r2SCAN shifted to the HSE06 gap run on K2Li2ZrSe4 (C2/m) finished: refractive index at 589 nm (along b) = 2.70, refractive index at 589 nm (at 7° from c) = 2.65, refractive index at 589 nm (nearly perpendicular to the bc plane) = 2.74
r2SCAN shifted to the HSE06 gap run on Bi₂IO₄Tm (No. 123) finished: refractive index at 589 nm (across c) = 2.58, refractive index at 589 nm (along c) = 2.49
r2SCAN+rVV10 shifted to the HSE06 gap run on C₁₀H₁₄ClN₃O₂ (No. 9) finished: refractive index at 589 nm (at 37° from c) = 1.56, refractive index at 589 nm (along b) = 1.88, refractive index at 589 nm (at 19° from a) = 2.15
r2SCAN+rVV10 shifted to the HSE06 gap run on Ca₂Cl₅Cs₃I₂ (No. 139) finished: refractive index at 589 nm (across c) = 1.74, refractive index at 589 nm (along c) = 1.76
r2SCAN shifted to the HSE06 gap run on BaF₅Sb (No. 57) finished: refractive index at 589 nm (along a) = 1.60, refractive index at 589 nm (along b) = 1.60, refractive index at 589 nm (along c) = 1.64
r2SCAN+rVV10 shifted to the HSE06 gap run on PtBr2 (R-3m) finished: refractive index at 589 nm (across c) = 2.60, refractive index at 589 nm (along c) = 2.57
r2SCAN shifted to the HSE06 gap run on O₉P₃Pd (No. 9) finished: refractive index at 589 nm (at 62° from c) = 1.90, refractive index at 589 nm (at 23° from a) = 1.92, refractive index at 589 nm (along b) = 1.93
r2SCAN shifted to the HSE06 gap run on Ca₆CrN₅ (No. 193) finished: refractive index at 589 nm (across c) = 2.57, refractive index at 589 nm (along c) = 2.72
r2SCAN+rVV10 shifted to the HSE06 gap run on S₃TeW₂ (No. 187) finished: refractive index at 589 nm (across c) = 4.09, refractive index at 589 nm (along c) = 3.38
r2SCAN+rVV10 shifted to the HSE06 gap run on C₁₂H₁₈N₂O₃S (No. 2) finished: refractive index at 589 nm (at 49° from c) = 1.57, refractive index at 589 nm (at 37° from a) = 1.76, refractive index at 589 nm (nearly perpendicular to the ac plane) = 1.81
r2SCAN+rVV10 shifted to the HSE06 gap run on C₁₆H₁₈Cs₂N₄O₁₂V₂ (No. 2) finished: refractive index at 589 nm (at 45° from b) = 1.70, refractive index at 589 nm (at 36° from c) = 1.95, refractive index at 589 nm (at 29° from a) = 2.59
r2SCAN+U shifted to the HSE06 gap run on Fe₂HfO₆Sn (No. 1) finished: refractive index at 589 nm (perpendicular to the ab plane) = 2.08, refractive index at 589 nm (along b) = 2.11, refractive index at 589 nm (at 30° from a) = 2.12
r2SCAN+rVV10 shifted to the HSE06 gap run on (NH₄)₂Mg₃(SO₄)₃(OH)₂·2H₂O (No. 36) finished: refractive index at 589 nm (along a) = 1.58, refractive index at 589 nm (along b) = 1.57, refractive index at 589 nm (along c) = 1.57
r2SCAN shifted to the HSE06 gap run on Pt₃S₆SnTl₂ (No. 164) finished: refractive index at 589 nm (across c) = 3.55, refractive index at 589 nm (along c) = 3.85
r2SCAN+rVV10 shifted to the HSE06 gap run on CaGe₂Na₄Se₆ (No. 5) finished: refractive index at 589 nm (perpendicular to the bc plane) = 2.39, refractive index at 589 nm (along c) = 2.47, refractive index at 589 nm (along b) = 2.49
r2SCAN+U shifted to the HSE06 gap run on CrMnO₈P₂ (No. 11) finished: refractive index at 589 nm (at 32° from a) = 1.84, refractive index at 589 nm (along b) = 1.89, refractive index at 589 nm (at 34° from c) = 2.06